Formula  Space group  Case  Functional  Result  experimental value
Cs5Bi2  R-3m  (01-15) surface  r2SCAN  surface energy σ 0.20 J/m²  -
rhombohedral MgMnTi$_{2}$O$_{6}$  R3  -  Boltzmann equation in the hybrid HSE06  wave-like tunneling fraction of κ$_{L}$ at room temperature from the Boltzmann transport equation with HSE06 7.47 %; mean relative phonon linewidth at room temperature (HSE06) 2.5 %  -
orthorhombic Pt$_{3}$Te$_{2}$  Cmcm  -  r2SCAN  spectral bandwidth of optical hyperbolicity 0.00 eV; chroma 6.6; lightness L* 81; a* value 2; CIELAB b* 6; lowest principal plasma energy 2.81 eV  -
orthorhombic La$_{2}$PdCu  Amm2  -  r2SCAN  volume per atom 25.5 Å³ per atom  -
orthorhombic La$_{6}$BO$_{6}$N$_{3}$  Cmc2$_{1}$  temperature: 300  Boltzmann equation in r²SCAN  isotropic average of the lattice thermal conductivity at room temperature at the r2SCAN level 2.08 W m⁻¹ K⁻¹; r2SCAN BTE phonon thermal conductivity κ$_{ph}$ in the direction of poorest heat conduction at room temperature 1.68 W m⁻¹ K⁻¹; r2SCAN Boltzmann-transport lattice thermal conductivity anisotropy (highest/lowest direction) at room temperature 1.55; r2SCAN BTE mode-averaged phonon linewidth normalized by frequency at room temperature 4.20 %; proportion of κ$_{L}$ due to wave-like phonon tunnelling at room temperature (Boltzmann equation, r2SCAN) 26.89 %  -
trigonal Mg$_{2}$HfN$_{2}$  P-3m1  -  Eliashberg theory (on r²SCAN's linear response, with PBEsol's spin-orbit correction)  Sommerfeld constant from r2SCAN with any spin-orbit coupling correction included 2.51 mJ/(mol K²); anisotropic Migdal–Eliashberg critical temperature T$_{c}$ (r²SCAN, SOC-corrected where applicable) 0.0 K; λ$_{e}$-ph 0.25; superconducting transition temperature from isotropic Eliashberg theory 0.0 K; λ$_{ep}$⟨(ħω)²⟩ in r²SCAN, including any correction for spin–orbit coupling 557 meV²; ω$_{log}$ (r2SCAN, with any SOC correction) 37.2 meV  -
monoclinic Mg$_{3}$Te$_{2}$Se  Cc  -  r²SCAN+rVV10  incompressibility 42 GPa  -
α-Ti$_{3}$SiC$_{2}$  -  (20-21) surface plane  r²SCAN+rVV10  surface energy σ 2.50 J/m²  -
CuPt-ordered Ga$_{0.5}$Al$_{0.5}$As  R3m  -  r2SCAN  a-axis lattice thermal conductivity at room temperature (r2SCAN, phonon BTE) 46.25 W m⁻¹ K⁻¹; lattice contribution to the thermal conductivity along b at room temperature (Boltzmann transport, r2SCAN meta-GGA) 46.25 W m⁻¹ K⁻¹; r2SCAN BTE lattice thermal conductivity along c at room temperature 39.22 W m⁻¹ K⁻¹; phonon mean free path at 50% cumulative lattice thermal conductivity at room temperature (BTE, r2SCAN) 189.8 nm; average LTC at room temperature excluding isotope scattering, from r2SCAN Boltzmann transport calculations 44.79 W m⁻¹ K⁻¹; four-phonon scattering fraction for heat-carrying modes at room temperature from the Boltzmann transport equation with r2SCAN 10.0 %  Ga0.5Al0.5As (alloy, F-43m): thermal conductivity 11 W/(m K) (alloy)
orthorhombic Y$_{2}$Ni$_{2}$Ga  Immm  -  r2SCAN  volume per atom 18.4 Å³ per atom  -
SrSmAlO4  I4mm  -  r2SCAN  volume per atom 12.1 Å³ per atom  -
tetragonal AgMgGaSe$_{3}$  I-42d  -  r²SCAN+rVV10  k²_max (thickness-shear mode) 2.3 %; maximum effective transverse piezoelectric coefficient e$_{31}$,f 0.22 C/m2; maximum piezoelectric energy-harvesting FOM (e$_{31}$,f)²/(ε_0ε_r) 0.6 GPa; clamped-film sensing figure of merit 2.8 GV/m  -
cubic La$_{3}$YO$_{6}$  Ia-3  -  HSE06  optical dielectric constant 3.71; lowest optical phonon frequency at Γ 91 1/cm; ω$_{max}$(Γ) with LO–TO splitting 560 1/cm  -
monoclinic Cu$_{3}$PSe$_{2}$S$_{2}$  C2  -  r2SCAN  elastic shear modulus 33 GPa; E-modulus 88 GPa  -
rock-salt CaO  Fm-3m  -  a thermal average over PBEsol's bands (fitted to HSE06's)  electron conductivity mass m*$_{c}$ from the HSE06 band structure 0.558 m₀  -
cubic Ba$_{4}$SiP$_{4}$  P-43n  -  r²SCAN+rVV10  theoretical density 4.22 g/cc; ΔE vs. competing phases -32 meV atom⁻¹; cohesive energy of the solid 4.31 eV per atom  -
tetragonal PaAs$_{2}$  P4/nmm  -  r²SCAN+rVV10  theoretical density 9.76 g/cc; ΔE vs. competing phases -151 meV atom⁻¹; cohesive energy of the solid 5.40 eV per atom; total DOS at the Fermi energy 0.54 per eV per atom  -
orthorhombic ordered SbTe$_{0.5}$S$_{2.5}$  Cmcm  -  Meep, on r²SCAN+D4 with the gap of HSE06  extinction ratio of the wire-grid polariser at a wavelength of 365 nm 27.4 dB; WGP transmittance at 365 nm 66 %  -
orthorhombic Ca$_{2}$PtO$_{4}$  Cmmm  -  HSE06  volume per atom 14.4 Å³ per atom  -
orthorhombic BaAu$_{3}$Bi$_{3}$  Pmmn  -  r2SCAN  volume per atom 28.1 Å³ per atom  -
monoclinic Ag$_{2}$MgSiS$_{4}$  Pc  -  r2SCAN  ε$_{elec}$ from r2SCAN 5.22  -
tetragonal BeCdSn$_{2}$P$_{4}$  I-4  -  r²SCAN+rVV10  a-axis lattice thermal conductivity at room temperature (r2SCAN, phonon BTE) 19.30 W m⁻¹ K⁻¹; lattice contribution to the thermal conductivity along b at room temperature (Boltzmann transport, r2SCAN meta-GGA) 19.30 W m⁻¹ K⁻¹; r2SCAN BTE lattice thermal conductivity along c at room temperature 17.52 W m⁻¹ K⁻¹; phonon mean free path at 50% cumulative lattice thermal conductivity at room temperature (BTE, r2SCAN) 423.7 nm; average LTC at room temperature excluding isotope scattering, from r2SCAN Boltzmann transport calculations 20.02 W m⁻¹ K⁻¹; four-phonon scattering fraction for heat-carrying modes at room temperature from the Boltzmann transport equation with r2SCAN 8.1 %  -
Nd3AgSiSe7  P63  -  r2SCAN  theoretical density 6.17 g/cc; ΔE vs. competing phases -37 meV atom⁻¹  -
CuZn2GaTe4  I-42m  -  HSE06  computed E$_{gap}$ 1.68 eV  -
rhombohedral ZnScGaO$_{4}$  R3m  -  an optimally tuned hybrid (PBE-based)  tuned SR EXX fraction 26.8 %; spread of the Wannier function used for tuning 1.07 Å²  -
Rb2PtC2  P-3m1  temperature: 300, grain: 20, mass of: Rb, mass: 300.0  Boltzmann equation in r²SCAN, with Rb's mass set to 300  average lattice thermal conductivity at room temperature for a grain size of 20 nm (BTE, r2SCAN, atomic mass of one element modified) 3.69 W m⁻¹ K⁻¹  -
RbSb  P212121  -  r²SCAN's bands fitted to HSE06's (with spin-orbit coupling)  HSE06 band gap of the underlying bands, including spin–orbit coupling 1.04 eV  -
monoclinic CsCr$_{2}$Te$_{4}$  P2/m  -  r2SCAN  elastic shear modulus 12 GPa; E-modulus 31 GPa  -
rhombohedral ordered Mg$_{0.5}$Hg$_{0.5}$O  R-3m  -  DD-RSH-CAM with spin-orbit coupling  computed E$_{gap}$ 4.19 eV  -
beta-Eu$_{2}$SiO$_{4}$  -  -  HSE06  mean free path above which phonons carry half of the heat at room temperature (Boltzmann transport, HSE06) 17.7 nm; 4ph share of the total scattering rate of heat-carrying phonons at room temperature (HSE06 phonon BTE) 11.5 %  -
hexagonal Y$_{3}$CuAl$_{3}$Si$_{2}$  P-62m  -  r2SCAN  net magnetic moment μ 0.00 μB per atom  -
chalcopyrite MgSnP$_{2}$  -  temperature: 900, bands: hse06, carriers: electrons, doping: 19  phonons at Γ and the response to a field (r²SCAN)  ε$_{s}$ (AMSET input) 10.7; polar phonon effective energy ħω_eff 44 meV  -